Computed values

wurtzite gallium(III) antimonide (10-10) in P6_3mc (thickness t = 7.5 Å) was studied in PBE+D3(BJ), where its VBM depth below vacuum equals 4.4 eV. Experiment gives GaSb (F-43m) an ionisation energy of 4.8 eV (photoemission threshold). The (1 1 1) surface of Au (gold) in Fm-3m (thickness t = 7.1 Å) was studied in revPBE, where its vacuum work function equals 5.0 eV. Experiment gives it a work function of 5.3 eV (single crystal, (111) face). The (0 0 1) surface of TiSe (titanium(II) selenide) in Pnma (thickness t = 9.4 Å) was studied in PBE, where its vacuum work function equals 3.9 eV. Within PBE, Au at the Mg position (Au_Mg) in CaMgHf2P4 in P4/mmm (1-in-8 replacement) is found to have an a of 5.385 Å, a cell parameter along the c axis of 5.353 Å, an average distance from the dopant site to its 6 nearest neighbors of 2.557 Å and a relative change in mean atomic volume of 0.078 %. HfSnO4 (1 0 0) in Cmmm (thickness t = 6.8 Å) was studied in PBE, where its VBM depth below vacuum equals 7.6 eV. A neutral B interstitial in Ti6CN5 in Cmmm (24-atom cell, from the pure elements) was studied in r²SCAN (remark: doubtful: it includes the strain energy of another functional's geometry), where its ΔEf equals 5.0 eV. ordered Ta0.5Nb0.5N (0 1 0) in Pmc2_1 (thickness t = 17.2 Å) was studied in PBE, where its surface energy σ equals 0.9 J/m2. Within PBEsol, CeAlSi (1 1 0) in I4_1md (thickness t = 4.4 Å) is found to have a magnetic moment of 0.3 μ_B/atom.